Calculated properties

DD-PBE0 run on vacancy–hydrogen complex with two H in one V_O in low-density amorphous InGaZnO4 (5.53 g/cm³), electron chemical potential at the CBM, 8 sampled sites that can bind excess electrons (remark: a learned potential made the glass; not checked against measurements) finished: share of sites whose stable charge is 0 = 88 %, share of sites whose stable charge is +2 = 12 %
DD-PBE0 run on V_O in amorphous In-Ga-Zn-O (In:Ga:Zn = 1:3:2 at. ratio), electron chemical potential at the CBM, 32 sampled sites that can bind excess electrons (remark: a learned potential made the glass; not checked against measurements) finished: share of sites whose stable charge is 0 = 100 %
r2SCAN meta-GGA run on an O vacancy in amorphous In-Ga-Zn oxide (In:Ga:Zn = 1:4:1), 32 sampled sites that can trap electrons, Fermi level at the conduction band minimum (remark: a learned potential made the glass; not checked against measurements) finished: share of sites whose stable charge is 0 = 50 %, share of sites whose stable charge is +2 = 50 %
HSE06 hybrid DFT run on V_O in amorphous In-Ga-Zn-O (In:Ga:Zn = 1:2:1 at. ratio), electron chemical potential at the CBM, 32 sampled sites that can bind excess electrons (remark: a learned potential made the glass; not checked against measurements) finished: share of sites whose stable charge is 0 = 66 %, share of sites whose stable charge is +2 = 34 %
HISS run on an O vacancy in amorphous In-Ga-Zn oxide (In:Ga:Zn = 3:1:1), 31 sampled sites that can trap electrons, Fermi level at the conduction band minimum (remark: a learned potential made the glass; not checked against measurements) finished: share of sites whose stable charge is 0 = 58 %, share of sites whose stable charge is +2 = 42 %
DD-PBE0 run on V_O in amorphous In-Ga-Zn-O (In:Ga:Zn = 2:1:1 at. ratio), electron chemical potential at the CBM, 32 sampled sites that can bind excess electrons (remark: a learned potential made the glass; not checked against measurements) finished: share of sites whose stable charge is 0 = 59 %, share of sites whose stable charge is +2 = 41 %
DD-PBE0 run on an O vacancy holding two H in amorphous In-Ga oxide (In:Ga = 1:2), 8 sampled sites that can trap electrons, Fermi level at the conduction band minimum (remark: a learned potential made the glass; not checked against measurements) finished: share of sites whose stable charge is 0 = 62 %, share of sites whose stable charge is +2 = 38 %
HISS run on two H at a single O vacancy site in Ga2O3 in the amorphous phase, electron chemical potential at the CBM, 8 sampled sites that can bind excess electrons (remark: a learned potential made the glass; not checked against measurements) finished: share of sites whose stable charge is 0 = 100 %
HSE06 (relaxed in HSE06) run on O vacancy in amorphous Ga–Zn–O with a cation ratio Ga:Zn of 2:1, electron chemical potential at the CBM, 32 sampled sites that can bind excess electrons (remark: a learned potential made the glass; not checked against measurements) finished: share of sites whose stable charge is 0 = 94 %, share of sites whose stable charge is +2 = 6 %